Calculated properties

With r²SCAN+rVV10, we obtain for the reaction O-H* + SiH(NMe2)3 → O-SiH(NMe2)2* + HNMe2 (first ligand exchange) on hydroxylated wurtzite-structure ZnO(10-10) slab with 3.0 on-top OH, 3.0 bridging OH and 3.0 H2O per nm² (1.34 nm² cell) (remark: this method missed its lab check on barriers; a higher saddle may lie on the way; a lower path may exist; the by-product is still bonded) an E_a,rev (from adsorbed products) of 0.18 eV.
Calculations on the Ge-Zr pair (Ge_Al–Zr_Al) in alpha-aluminium oxide (in its lowest form at each charge) with DD-r²SCAN (remark: not checked against measurements) yield a defect relaxation volume in charge state -2 at E_F = E_VBM of 28.2 Å^3, a relaxation volume in charge state -2 with the Fermi level at the conduction band minimum of 12.1 Å^3, a slope of defect formation energy vs. (001) biaxial tensile strain, charge state -2, Fermi level at VBM of -1234 meV/% and a slope of defect formation energy vs. tensile strain, uniaxial stress along [100], charge -2, Fermi level at the valence band edge of -435 meV/%.
With r²SCAN+rVV10//rev-vdW-DF2, we obtain for *Mo(HCl)(NH2)Cl4 → *Mo(NH2)Cl4 + *HCl on β-Mo2N(001) (Mo/N-terminated) (remark: the same calculation in rev-vdW-DF2 missed its lab check; may include the slab's own magnetism) an activation energy (E_a) relative to the adsorbed reactant state of 0.04 eV.
With optB88-vdW//rev-vdW-DF2, we obtain for the reaction COOH* → CO2* + H* on Al-terminated D023-ZrAl3(110) (remark: not checked against measurements) a reaction energy E_rxn, non-interacting separate adsorbates of -0.15 eV.
With r²SCAN with half a core hole, we obtain for an O atom (neighbours Zn at 1.96 Å (which has 5 O), Zn at 2.06 Å (4 O), In at 2.17 Å (5 O), In at 2.31 Å (5 O)) in amorphous In-Ga-Zn oxide (In:Ga:Zn = 2:1:3) (defect-free, quenched sample 7, 1 eV broadening, energy scale calibrated to ZnO's measured peak) (remark: not checked against measurements; a learned potential made the glass) an O K-edge peak absorption cross section (single peak) of 1.13 Mb.
Calculations on CCHCHCHCC* on Ir(100) with r²SCAN+rVV10//rev-vdW-DF2 (remark: the same calculation in rev-vdW-DF2 missed its lab check) yield a formation energy with CH4(g) and H2(g) as reference states of 6.04 eV.
With binary-encounter-Bethe (BEB) theory on Hartree-Fock orbitals with an ωB97M-V threshold, we obtain for gaseous In(SiH3)3 (name: tris(silyl)indium) (remark: this method missed its lab check) a maximum total electron-impact ionization cross section of 17.8 Å².
With RPBE, we obtain for Co_6 on clean distorted-cubic TaN(100) (lowest form found, unreacted with the surface) (remark: the same calculation in r2SCAN+rVV10 missed its lab check; the intact adatom is only metastable; a soft, vacancy-free slab, unlike the real crystal) a per-atom dissociation energy of the supported cluster into isolated adatoms of 0.79 eV and an E_detach (one atom to an isolated adatom) of 1.10 eV.